Calculated properties

* SiTa in P63/mmc: LDA (remark: doubtful) mean Fermi velocity ⟨vF⟩ 3.855 10⁵ m/s
* L12 Au3Cu: PBE+D3 (remark: doubtful) mean Fermi velocity ⟨vF⟩ 8.342 10⁵ m/s